rock salt aluminium arsenide in Fm-3m, neutral As antisite on the Al site, supercell of 54 atoms; LAK (remark: doubtful); density of states within about 0.4 eV of the Fermi level: 0.298 states/eV per atom
wurtzite magnesium telluride, neutral missing Te atom, supercell of 36 atoms; DFT-PBE; calculated widest gap near the Fermi level: 1.510 eV; calculated gap between filled and empty levels: 1.510 eV [expt.: undoped MgTe (β, wurtzite, P63mc): band gap 3.49 eV (direct)]
Ge2Sb2Se5 in Cm; DFT-PBEsol (remark: doubtful: it includes the strain energy of another functional's geometry); energy of formation: -0.22 eV per atom
TiVS4 in P-3m1, neutral missing Ti atom, (0001) biaxial strain ε = -2.4%, 24-atom cell, relative to the pure elements; DFT (LDA) (remark: doubtful: it includes the strain energy of another functional's geometry); defect formation energy: 7.05 eV
In, (0001) film, about 8 Å thick, with Ag for the outermost In; DFT-PBE; work function: 4.22 eV
Mo2Re in Fmmm, (100) slab, 4.7 Å thick; DFT-PBEsol; density of states within about 0.2 eV of the Fermi level: 1.363 states/eV per atom
YSc4N5 in I4/m; MACE-MPA-0 (machine-learned potential); bulk modulus: 177 GPa
B3 beryllium monosulfide, (110) slab, 15.5 Å thick; DFT-PBE; surface energy: 0.62 J/m²